First-principles data

Crystal & Space group & Theory & Result \\
\hline
Pb2Fe(CN)6 & P-3 & r2SCAN+rVV10 & DOS effective mass m$_{d}$* of the conduction band 6.6 m0; effective density of states at the conduction band edge at room temperature 4.2e+20 per cm³; splitting between the lowest and second-lowest conduction bands 0.01 eV; effective mass (holes) 5.4 m0; valence band DOS mass 15 m0; effective valence band density of states (300 K) 1.4e+21 per cm³ \\
thallium silver gold fluoride TlAg$_{2}$AuF$_{8}$ & P$\bar{1}$ & DFT-r2SCAN & DOS effective mass m$_{d}$* of the conduction band 0.62 m0; effective density of states at the conduction band edge at room temperature 1.2e+19 per cm³; splitting between the lowest and second-lowest conduction bands 0.36 eV; effective mass (holes) 11 m0; valence band DOS mass 15 m0; effective valence band density of states (300 K) 1.4e+21 per cm³ \\
Cs$_{3}$NaZn$_{2}$Sn$_{2}$ intermetallic & Pm & DFT-r2SCAN & DOS effective mass m$_{d}$* of the conduction band 1.6 m0; effective density of states at the conduction band edge at room temperature 5.2e+19 per cm³; splitting between the lowest and second-lowest conduction bands 0.52 eV; effective mass (holes) 1.7 m0; valence band DOS mass 2.0 m0; effective valence band density of states (300 K) 7.3e+19 per cm³ \\
HHoO$_{5}$S & P2$_{1}$/c & DFT-r2SCAN & DOS effective mass m$_{d}$* of the conduction band 1.4 m0; effective density of states at the conduction band edge at room temperature 4.1e+19 per cm³; splitting between the lowest and second-lowest conduction bands 0.07 eV; effective mass (holes) 7.8 m0; valence band DOS mass 6.1 m0; effective valence band density of states (300 K) 3.8e+20 per cm³ \\
AsSbSnZn & Cc & r2SCAN+rVV10 & DOS effective mass m$_{d}$* of the conduction band 0.023 m0; effective density of states at the conduction band edge at room temperature 8.9e+16 per cm³; splitting between the lowest and second-lowest conduction bands 0.82 eV; effective mass (holes) 0.18 m0; valence band DOS mass 0.41 m0; effective valence band density of states (300 K) 6.5e+18 per cm³ \\
thallium hafnium selenide Tl$_{2}$HfSe$_{3}$ & P2$_{1}$/m & r2SCAN+rVV10 & DOS effective mass m$_{d}$* of the conduction band 1.9 m0; effective density of states at the conduction band edge at room temperature 6.6e+19 per cm³; splitting between the lowest and second-lowest conduction bands 0.00 eV; effective mass (holes) 0.32 m0; valence band DOS mass 0.47 m0; effective valence band density of states (300 K) 8.1e+18 per cm³ \\
YBi3Ti3O12 & Pc & DFT-r2SCAN & DOS effective mass m$_{d}$* of the conduction band 1.7 m0; effective density of states at the conduction band edge at room temperature 5.4e+19 per cm³; splitting between the lowest and second-lowest conduction bands 0.40 eV; effective mass (holes) 2.7 m0; valence band DOS mass 3.3 m0; effective valence band density of states (300 K) 1.5e+20 per cm³ \\
B3 Ca4 Er1 O10 & Cm & DFT-r2SCAN & DOS effective mass m$_{d}$* of the conduction band 0.65 m0; effective density of states at the conduction band edge at room temperature 1.3e+19 per cm³; splitting between the lowest and second-lowest conduction bands 0.78 eV; effective mass (holes) 4.4 m0; valence band DOS mass 5.6 m0; effective valence band density of states (300 K) 3.3e+20 per cm³ \\
Ag$_{4}$GeO$_{5}$ & I4 & DFT-r2SCAN & DOS effective mass m$_{d}$* of the conduction band 0.52 m0; effective density of states at the conduction band edge at room temperature 9.4e+18 per cm³; splitting between the lowest and second-lowest conduction bands 0.57 eV; effective mass (holes) 1.3 m0; valence band DOS mass 8.3 m0; effective valence band density of states (300 K) 6e+20 per cm³ \\
Na3 Se6 Sm2 Tm1 & C2/m & r2SCAN+rVV10 & DOS effective mass m$_{d}$* of the conduction band 1.3 m0; effective density of states at the conduction band edge at room temperature 3.7e+19 per cm³; splitting between the lowest and second-lowest conduction bands 0.37 eV; effective mass (holes) 0.85 m0; valence band DOS mass 1.6 m0; effective valence band density of states (300 K) 4.9e+19 per cm³ \\
HMnO$_{10}$P$_{3}$Rb & C2/c & r2SCAN+U & DOS effective mass m$_{d}$* of the conduction band 1.4 m0; effective density of states at the conduction band edge at room temperature 4.3e+19 per cm³; spacing of the two lowest conduction bands in the spin channel of the CBM 1.04 eV; absolute energy difference between the majority- and minority-spin conduction band edges 2.61 eV; effective mass (holes) 4.2 m0; valence band DOS mass 3.3 m0 \\
MFM-300(V(III)) (C$_{16}$H$_{8}$O$_{10}$V$_{2}$) & - & r2SCAN+rVV10 & DOS effective mass m$_{d}$* of the conduction band 6.3 m0; effective density of states at the conduction band edge at room temperature 3.9e+20 per cm³; spacing of the two lowest conduction bands in the spin channel of the CBM 0.01 eV; effective mass (holes) 12 m0; valence band DOS mass 6.4 m0; effective valence band density of states (300 K) 4.1e+20 per cm³ \\
CsLiPb2Br6 & R3 & r2SCAN+rVV10 & DOS effective mass m$_{d}$* of the conduction band 2.3 m0; effective density of states at the conduction band edge at room temperature 8.8e+19 per cm³; splitting between the lowest and second-lowest conduction bands 0.03 eV; effective mass (holes) 0.68 m0; valence band DOS mass 0.65 m0; effective valence band density of states (300 K) 1.3e+19 per cm³ \\
bismuth manganese protactinium oxide BiMnPa$_{2}$O$_{8}$ & I$\bar{4}$ & DFT-r2SCAN & DOS effective mass m$_{d}$* of the conduction band 8.5 m0; effective density of states at the conduction band edge at room temperature 6.2e+20 per cm³; spacing of the two lowest conduction bands in the spin channel of the CBM 1.51 eV; absolute energy difference between the majority- and minority-spin conduction band edges 1.56 eV; effective mass (holes) 1.6 m0; valence band DOS mass 1.5 m0 \\
sodium lithium rhenium oxide NaLi$_{4}$ReO$_{6}$ & C2/m & DFT-r2SCAN & DOS effective mass m$_{d}$* of the conduction band 3.6 m0; effective density of states at the conduction band edge at room temperature 1.7e+20 per cm³; splitting between the lowest and second-lowest conduction bands 0.18 eV; effective mass (holes) 3.7 m0; valence band DOS mass 12 m0; effective valence band density of states (300 K) 1e+21 per cm³ \\
K2TlTaTe4 & I-4 & r2SCAN+rVV10 & DOS effective mass m$_{d}$* of the conduction band 1.3 m0; effective density of states at the conduction band edge at room temperature 3.8e+19 per cm³; splitting between the lowest and second-lowest conduction bands 0.63 eV; effective mass (holes) 3.3 m0; valence band DOS mass 6.3 m0; effective valence band density of states (300 K) 4e+20 per cm³ \\